r²SCAN+rVV10 predicts that rhombohedral SrPb3S4 in R-3m, rhombohedral (+1% uniaxial strain along [1-100]) has a computed band gap E_g of 1.15 eV.
PBEsol+SOC gives L21 TaCo2Ga an electronic density of states near the Fermi level (within about 0.2 eV) of 0.455 states/eV per atom, a largest local magnetic moment (spin contribution) of 0.973 Bohr magnetons and a largest magnitude of the atomic orbital moment μ_L of 0.057 Bohr magnetons.
HSE gives NaSr2AcTeSe3 in Pm a computed band gap E_g of 2.05 eV.
r²SCAN predicts that tetragonal TlSb2O4Br in P4/mmm, tetragonal has an onset energy of strong light absorption (abs. coeff. 10/μm) of 2.388 eV, an optical reflectivity at a wavelength of 589 nm of 24.43 %, a refractive index n (λ = 589 nm) of 2.954, an imaginary part of the refractive index at 589 nm of 0.042, a refractive index n (λ = 193 nm) of 1.894 and an imaginary part of the refractive index at 193 nm of 2.173.
PET-OMat-S (machine-learned potential) predicts that orthorhombic Hf2ZrTa3Cr6 in Cmmm, orthorhombic has a mean atomic volume of 16.0 Å3/atom.
GGA-PBEsol predicts that monoclinic KNaIn2IBr3 in Pm, monoclinic has an electron band mass of 0.36 mₑ.
GGA-PBEsol gives NiGe2 in Pnnm a lowest ω_opt(Γ) (< 0 if imaginary) of 59.90 cm⁻¹, an electron-phonon interaction constant lambda of 0.389 and an electron mean free path at room temperature of 8.104 nm.
HSE gives rhombohedral InGa4N3As2 in R3m, rhombohedral a mean atomic volume of 16.4 Å3/atom.
r²SCAN predicts that BaAgO2 in P4/mmm (remark: without LO-TO splitting) has a highest Γ-point phonon frequency of 483 cm⁻¹.
r²SCAN gives trigonal Sn3Ge4C in P3m1, trigonal (-1% uniaxial strain along [0001]) a lowest ω_opt(Γ) (< 0 if imaginary) of 32.62 cm⁻¹.
HSE12s gives Ag2ScF5 in Immm (at 1.5 GPa) a computed band gap E_g of 3.88 eV.
HISS+SOC gives tetragonal HfTiPd in P4/nmm, tetragonal (on the lattice of HfTiCu) a computed band gap E_g of 0.00 eV.